First-principles data

Compound & System & Method & Remark & Logarithm of the equilibrium constant (log_10 K) at 25 °C \\
\hline
aqueous-phase complexation reaction Ti(OH)$_4$(H$_2$O)$_2$ + C$_2$H$_4$O$_2$ ⇌ Ti(C$_2$H$_3$O$_2$)(OH)$_3$(H$_2$O) + 2 H$_2$O & ligand, in any protonation state: acetate & PBE0-D3(BJ)/SMD//B3LYP-D4 with no outer waters & not checked against measurements, and ωB97M-V/SMD's mean absolute error on binding constants is 8.1 log units & 6.3 \\